With r2SCAN, we obtain for substitutional Co on the Al site at the Al3Sc(111)/Ti(0001) coincidence interface (most stable site, one solute atom per 0.87 nm², matched at 1:4 surface cells, rotated by 0°, Ti strained by -1.6% and -1.6%) (remark: an idealized interface, with no sites tried inside the Ti) a r_min(Co–Al) measured from the solute of 2.77 Å, a r_min(Co–Sc) measured from the solute of 2.80 Å, a Hirshfeld-partitioned magnetic moment of solute Co of 1.64 μB and an atomic volume of the Co solute (Voronoi) of 16.1 Å^3.